{"formula": "hexagonal BN", "case": "C substituting for B complexed with a N vacancy defect, at the measured lattice, charge +1, spin 1/2, about C2v symmetry, nucleus: B with 3 N at 1.42 to 1.44 Å, 4.59 Å from the atom with the most spin", "xc": "hybrid DFT (HSE06)", "remark": "in a test radical the isotropic part was over 25% off the all-electron value", "boron-11 hyperfine tensor eigenvalue closest to zero [MHz]": 6.62, "intermediate-magnitude principal value of the ¹¹B hyperfine tensor [MHz]": 7.10, "largest-magnitude principal value of the ¹¹B hyperfine tensor [MHz]": 9.74, "part of the ¹¹B hyperfine constant a_iso due to core-electron spin polarization [MHz]": 0.24}